compound, space group, case, method, remark, result, lab value
cadmium(II) iodide, "P3̄m1, no. 164", -, PET-MAD-S 1.6 (machine-learned potential), doubtful: it includes the strain energy of another functional's geometry, E_f -0.9 eV per atom, "CdI2 (hexagonal): formation enthalpy = -203.3 kJ/mol, or -0.7024 eV/atom (298 K)"
TiMo₂NbC₄, "C2/m, no. 12", "(010) surface plane, 7.7 Å slab", WC, -, workfunction 3.9 eV, -
K₂B₂S₇, "P1̄, no. 2", "substitutional barium on the potassium site (Ba_{K}), on 1 of 8 sublattice sites", DD-r2SCANH, -, calculated widest DOS gap near the Fermi level EF 2.726 eV; calculated gap between the highest occupied and lowest unoccupied levels 2.726 eV; total spin moment ms of the cell 1 Bohr magnetons; largest atomic spin magnetic moment 0.260 Bohr magnetons, -
HfCrRuAl, F-43m, "(110) surface, 6.6 Å film", PBEsol, -, workfunction 4.4 eV, -
MnInSn, P4/mbm, -, MACE-MPA-0 (machine-learned potential), -, Hill shear modulus 30.50 GPa; polycrystalline Young's modulus (Hill) 75.37 GPa; stiffness matrix element C11 89.51 GPa; stiffness matrix element C12 35.13 GPa; stiffness matrix element C13 29.42 GPa; stiffness matrix element C33 66.29 GPa, -
Sc₄PAsSb₂, "P2/m, no. 10", "neutral arsenic antisite on the phosphorus site (As_{P}), 32-atom supercell, referenced to the pure elements", r2SCAN, -, formation energy E_f 0.1 eV, -
Mo₂WPt₆Cu₃, "Cmmm, no. 65", -, EAM (force field), -, volume per atom 14 Å^3/atom, -
FePtPdCu, "I4̄m2, no. 119", -, PBEsol, -, density of states N(E) averaged over approximately EF ± 0.4 eV 0.561 states/eV per atom; spin polarization around the Fermi energy -41.73 %; largest atomic spin magnetic moment 3.187 Bohr magnetons, -